DFT results

* triclinic CuGeF6 (space group #2): SOGGA11 maximum local spin moment 0.764 μ_B